Simulation summary

the Bethe-Salpeter equation (on r2SCAN's bands) predicts that indium titanate (In2TiO5) [Pnma] (gap: HSE06) has a BSE binding energy of the lowest singlet exciton of 0.175 eV, a first bright exciton energy above S1 of 136 meV and an energy of the first non-dark singlet exciton relative to the lowest singlet of 0.000 meV. r2SCAN+rVV10 predicts that Pb3Tb14Se24 [C2] has a formation energy per atom of -1.94 eV/atom. DFT-r2SCAN gives AlGa3Mn3Ni9 [P4/mmm] a mean atomic volume of 11.8 Å3/atom. DFT-HSE06 gives lanthanum oxysulfate (La2O2(SO4)) [C2/c] a calculated min. direct gap of 7.00 eV and a calculated electronic band gap Eg with SOC included of 6.78 eV. Experiment gives it a band gap of 5.3 eV (monoclinic). DFT-HSE06 gives calcium metatantalate (CaTa2O6) [Pnma] a Nv*K* (electrons, HSE06) of 1.4, a HSE06 conduction-band effective mass in the light-mass direction of 0.89 m_0, a HSE06 electron effective mass along the heaviest direction of 6.88 m_0, a HSE06 minimum direct CB1–CB2 splitting near the CBM of 0.10 eV, an assured n-type complexity factor calculated with the HSE06 hybrid functional of 1.4 and an assured m*_DOS,e (HSE06) of 2.02 m_0. r2SCAN, against HSE06's band edges gives Zn in an interstitial position in lanthanum gallium garnet (La3Ga5O12) [Ia-3d] a deepest defect level measured from the nearest band edge of 0.91 eV. DFT-r2SCAN gives Mo3Zn2GaN [Fd-3m] a mean atomic volume of 12.8 Å3/atom. DFT-HSE06 gives La2O4 [C2/m] a calculated min. direct gap of 5.39 eV, a D_calc of 6.14 g/cc and a decomposition energy (negative if stable) of -44 meV atom⁻¹. DFT-r2SCAN gives monazite-type praseodymium orthovanadate a bulk modulus of 111 GPa. DFT-r2SCAN predicts that Ir2RuSi2(11-20) [P-3m1] has a surface formation energy of 2.30 J/m2. DFT-r2SCAN predicts that B4HoNb(211) [Pbam] (remark: on (211), N next to Nb, H to B and Nb) has an Ea(NH3* dissociation, r2SCAN) of 0.68 eV and an ETS for NH3 dissociation in r2SCAN of -0.56 eV. DFT-r2SCAN predicts that ZrVTc2 [Fm-3m] has a maximum on-site magnetic moment of 0.24 μB, a magnetization of 0.01 T and an absolute DOS spin polarization at EF of 2 %.